Simulation summary

SiGeS2 [Cm] by rVV10 → energy of mixing from SiS and GeS in the Cmc21 structure 19.17 meV/atom